Calculated properties

Calculations on La3YS4 (space group Cmmm) with DFT (r2SCAN) yield a resistivity times mean free path along worst axis of 13.2 ×10⁻¹⁶ Ω m².
Calculations on La2Pt4AuGa3 (space group P-4m2) with DFT (r2SCAN) yield a states at the Fermi level per eV per atom of its element (La 5d) of 0.46, a states at the Fermi level per eV per atom of its element (La 4f) of 0.077, a states at the Fermi level per eV per atom of its element (Pt 5d) of 0.17, a states at the Fermi level per eV per atom of its element (Au 5d) of 0.072, a states at the Fermi level per eV per atom of its element (Ga 4s) of 0.057 and a states at the Fermi level per eV per atom of its element (Ga 4p) of 0.36.
Calculations on Rb(NH3)2I (space group C2/c) with r2SCAN+rVV10 yield a nearest neighbours (N–H) of 1.02 Å, a nearest neighbours (H–I) of 3.00 Å and a nearest neighbours (Rb–N) of 3.03 Å.
Calculations on YBi7Ti6O24 (space group P1) with DFT (r2SCAN) yield a nearest neighbours (Ti–O) of 1.73 Å, a nearest neighbours (Bi–O) of 2.19 Å and a nearest neighbours (Y–O) of 2.29 Å.
With r2SCAN+rVV10, we obtain for AgBiIn4Se8 (space group R3m) a calculated band gap with spin-orbit coupling of 0.00 eV.
Calculations on La2Pd3Sn4Ge (space group P-4m2) with DFT (r2SCAN) yield a calculated band gap with spin-orbit coupling of 0.00 eV.
With DFT (r2SCAN), we obtain for NbNi15Al4 (space group P4/mmm) a field gradient Vzz (Nb) of 1.35 ×10²¹ V/m², a field gradient's asymmetry (Nb) of 0.00, a quadrupole coupling size (Nb) of 10.5 MHz and a highest NQR line (Nb) of 1.74 MHz.
Calculations on VCo4Ge2 (space group R-3m) with DFT (r2SCAN) yield a shear modulus of 71.4 GPa, a Young's modulus of 187 GPa, a Poisson ratio of 0.31, a density of 8.21 g/cm³, a hydrostatic bulk modulus of 166 GPa and a universal anisotropy index of 0.53.
Calculations on Tl2HgBr2Cl2 (space group C2/m) with r2SCAN+rVV10 yield an electron density of states mass of 0.73 m_e, an effective density of conduction states at 300 K of 1.6e+19 per cm³, a distance to the next conduction band of 2.22 eV, a hole mass of 0.97 m_e, a hole density of states mass of 1.4 m_e and an effective density of valence states at 300 K of 3.9e+19 per cm³.
Calculations on K2GeSeS2 (space group P-1) with r2SCAN+rVV10 yield a band centre from the valence band top (filled shells, Se 4p) of -0.96 eV, an electrons per atom (filled shells, S 3p) of 4.8 and a band centre from the valence band top (filled shells, S 3p) of -1.74 eV.
Calculations on Bi4FeS7 (space group C2/m) with DFT (r2SCAN) yield an elastic constant (C46) of -0.1 GPa.
Calculations on Ba3CaTe2O9 (space group P-3m1) with DFT (r2SCAN) yield a states at the Fermi level per eV per atom of its element (Ba 5d) of 0.00, a states at the Fermi level per eV per atom of its element (Ca 3d) of 0.004, a states at the Fermi level per eV per atom of its element (Te 5s) of 0.020, a states at the Fermi level per eV per atom of its element (Te 5p) of 0.007 and a states at the Fermi level per eV per atom of its element (O 2p) of 0.009.
Calculations on d-type KCuF3 with DFT (r2SCAN) yield a bulk over shear modulus of 1.97, a longitudinal sound speed of 5.15 km/s, a transverse sound speed of 2.83 km/s, a mean sound speed of 3.16 km/s, a Debye temperature of 397 K and a minimum lattice thermal conductivity of 1.1 W/(m K).
Calculations on CaZn2Al3 (space group P6/mmm) with DFT (r2SCAN) yield a shear modulus of 31.8 GPa, a Young's modulus of 82.7 GPa, a Poisson ratio of 0.30, a density of 3.75 g/cm³, a hydrostatic bulk modulus of 68.0 GPa and a universal anisotropy index of 0.21.
Calculations on NiPt8Ga2 (space group C2/m) with DFT (r2SCAN) yield a states at the Fermi level of 0.74 per eV per atom.
With DFT (r2SCAN), we obtain for FePd6Ga (space group P4/mmm) an interband ε2 (0.5 eV) of 62, an interband ε2 (0.75 eV) of 60, an interband ε2 (1 eV) of 46, an interband ε2 (1.25 eV) of 36, an interband ε2 (1.5 eV) of 38 and an interband ε2 (2 eV) of 28.